rhombohedral MgHgSe$_2$ (R3m) ((0001) biaxial strain, ε = +1.6%) was studied in GGA-PBE (remark: doubtful: the gap is so narrow that the bands may be crossed or inverted), where its calculated smallest direct gap equals 0.136 eV.